Simulation summary

α-Al2O3, defect pair of a vacant oxygen site and a calcium dopant on an aluminum site, lowest-energy configuration for each charge state by DFT (r2SCAN) (remark: not checked against measurements) -> Ω_rel at q = 0 8.7 Å³
4H-SiC in P63mc, N on C's site next to N on C's site, in its lowest form at each charge by DD-r2SCAN (remark: the pair may not be bound; not checked against measurements) -> relaxation volume for q = +1, E_F at the VBM -4.6 Å³, defect relaxation volume in charge state +1 at E_F = E_CBM -4.1 Å³, formation energy shift per percent of tensile biaxial (001) strain, q = +1, at E_F = E_V 58 meV/%, minimum ∂E_form/∂ε over orientations, uniaxial tension along [100] with lateral relaxation, charge state +1, Fermi level at E_v 3 meV/%, max. dE_f/dε over orientations (uniaxial stress ∥ [100], tensile ε > 0, q = +1, E_F = E_VBM) 63 meV/%
zinc-blende GaP in F-43m, defect pair of a silicon dopant on a gallium site and a cadmium dopant on a gallium site, lowest-energy configuration for each charge state by hybrid DFT (HSE06) (remark: not checked against measurements) -> Ω_rel at q = 0 4.5 Å³, (dE_f/dε_∥)_min over orientations, (001) biaxial strain, tension positive, q = 0 -36 meV/%, upper bound over defect orientations of the formation energy change per unit tensile biaxial strain in the (001) plane, defect charge 0 -24 meV/%, minimum ∂E_form/∂ε over orientations, uniaxial tension along [110] with lateral relaxation, charge state 0 -19 meV/%, dE_f/dε for uniaxial stress ∥ [110] (ε > 0 in tension, q = 0, max. over orientations) -11 meV/%
monoclinic HfO2, defect pair of a lithium interstitial defect and a silicon dopant on a hafnium site, lowest-energy configuration for each charge state by DD-r2SCAN (remark: not checked against measurements) -> relaxation volume for q = +1, E_F at the VBM -4.7 Å³, defect relaxation volume in charge state +1 at E_F = E_CBM -3.5 Å³, formation energy shift per percent of tensile biaxial (001) strain, q = +1, at E_F = E_V 258 meV/%, rate of change of formation energy with axial tensile strain, stress applied along [100] only, charge +1, electron chemical potential at the valence band maximum 94 meV/%
hafnon (HfO4Si), bromine interstitial defect, in the most stable geometry along its diffusion pathway by DFT (r2SCAN) (remark: a rival form or path lies close; not checked against measurements) -> relaxation volume for q = +1, E_F at the VBM 14.8 Å³, defect relaxation volume in charge state +1 at E_F = E_CBM 18.8 Å³
diamond cubic Si, bismuth–vacancy pair, lowest-energy configuration for each charge state by hybrid DFT (HSE06) (remark: the spin is unsure) -> relaxation volume for q = -1, E_F at the VBM -1.9 Å³, defect relaxation volume in charge state -1 at E_F = E_CBM 1.0 Å³, formation energy shift per percent of tensile biaxial (001) strain, q = -1, at E_F = E_V 14 meV/%, minimum ∂E_form/∂ε over orientations, uniaxial tension along [110] with lateral relaxation, charge state -1, Fermi level at E_v 2 meV/%, max. dE_f/dε over orientations (uniaxial stress ∥ [110], tensile ε > 0, q = -1, E_F = E_VBM) 12 meV/%
Si2N2O in Cmc21, B on Si's site next to a vacancy of N, in its lowest form at each charge by hybrid DFT (HSE06) (remark: not checked against measurements) -> Ω_rel at q = 0 -10.9 Å³, strain derivative of the formation energy in charge state 0 under tensile biaxial strain in the (001) plane 111 meV/%, strain coefficient of the formation energy for uniaxial stress along [100], tension positive, charge state q = 0 46 meV/%
β-Ga2O3, defect pair of a germanium dopant on a gallium site and an iron dopant on a gallium site, lowest-energy configuration for each charge state by hybrid DFT (HSE06) (remark: the pair may not be bound; not checked against measurements) -> relaxation volume for q = +2, E_F at the VBM -1.5 Å³, defect relaxation volume in charge state +2 at E_F = E_CBM 13.3 Å³
rhombohedral LaAlO3 in R-3c, N on O's site next to a vacancy of Al, in its lowest form at each charge by hybrid DFT (HSE06) (remark: rough, as the host's stress is far from linear; not checked against measurements) -> relaxation volume for q = +2, E_F at the VBM 7.9 Å³, defect relaxation volume in charge state +2 at E_F = E_CBM 5.0 Å³, formation energy shift per percent of tensile biaxial (001) strain, q = +2, at E_F = E_V -177 meV/%, minimum ∂E_form/∂ε over orientations, uniaxial tension along [100] with lateral relaxation, charge state +2, Fermi level at E_v -115 meV/%, max. dE_f/dε over orientations (uniaxial stress ∥ [100], tensile ε > 0, q = +2, E_F = E_VBM) 7 meV/%
BN in F-43m, defect pair of a magnesium dopant on a boron site and a beryllium dopant on a boron site, lowest-energy configuration for each charge state by DFT (r2SCAN) (remark: not checked against measurements) -> Ω_rel at q = 0 12.4 Å³, (dE_f/dε_∥)_min over orientations, (001) biaxial strain, tension positive, q = 0 -513 meV/%, upper bound over defect orientations of the formation energy change per unit tensile biaxial strain in the (001) plane, defect charge 0 -399 meV/%, minimum ∂E_form/∂ε over orientations, uniaxial tension along [110] with lateral relaxation, charge state 0 -264 meV/%, dE_f/dε for uniaxial stress ∥ [110] (ε > 0 in tension, q = 0, max. over orientations) -172 meV/%
wurtzite OZn, palladium dopant on a zinc site, lowest-energy configuration for each charge state by DD-r2SCAN (remark: not checked against measurements) -> relaxation volume for q = -1, E_F at the VBM 5.9 Å³, defect relaxation volume in charge state -1 at E_F = E_CBM 3.4 Å³, formation energy shift per percent of tensile biaxial (001) strain, q = -1, at E_F = E_V -89 meV/%, minimum ∂E_form/∂ε over orientations, uniaxial tension along [100] with lateral relaxation, charge state -1, Fermi level at E_v -50 meV/%, max. dE_f/dε over orientations (uniaxial stress ∥ [100], tensile ε > 0, q = -1, E_F = E_VBM) -12 meV/%
zinc-blende AsGa in F-43m, defect pair of a nitrogen dopant on an arsenic site and an arsenic-on-gallium antisite defect, lowest-energy configuration for each charge state by DD-r2SCAN -> Ω_rel at q = 0 -17.1 Å³, strain derivative of the formation energy in charge state 0 under tensile biaxial strain in the (001) plane 92 meV/%, minimum ∂E_form/∂ε over orientations, uniaxial tension along [110] with lateral relaxation, charge state 0 -20 meV/%, dE_f/dε for uniaxial stress ∥ [110] (ε > 0 in tension, q = 0, max. over orientations) 110 meV/%